{"formula": "silver bismuth sulphide (AgBiS2)", "sg": "R-3m, no. 166", "case": "(11-20) surface, 8.0 Å film", "xc": "DFT (PBEsol)", "ionization potential [eV]": 4.7}
{"formula": "LaZnSbS", "sg": "P4/nmm", "case": "Sr substituting for La, 1 in 8", "xc": "r2SCAN meta-GGA", "density of states within about 0.4 eV of the Fermi level [states/eV per atom]": 0.189}